Cl substituting for Al at the Σ3 (112)[1-10] symmetric tilt grain boundary in CsCl-type IrAl, substituting for Al 1.3 Å from the boundary plane, one solute atom per 0.88 nm²
functional: r2SCAN meta-GGA
remark: not checked against measurements
impurity segregation energy with respect to a substitutional lattice site in bulk IrAl (negative if bound): -1.12 eV

S substituting for Al at the coincidence interface of IrAl(110) with Ta-terminated WC-type TaN(0001), one solute atom per 1.14 nm², matched at 9:16 surface cells, rotated by 5.9°, TaN strained by -0.4% and -4.2%
functional: RPBE
remark: not checked against measurements; an idealized interface, with no sites tried inside the TaN
segregation energy at the most stable site, relative to a substitutional site in bulk IrAl (negative = favorable segregation): -1.77 eV